DFT results

1. HfZr$_2$TiO$_8$ in #38: PBE+U (remark: doubtful: it includes the strain energy of another functional's geometry) energy of mixing from HfZr3O8 and HfTi3O8 in the Amm2 structure 30.60 meV/atom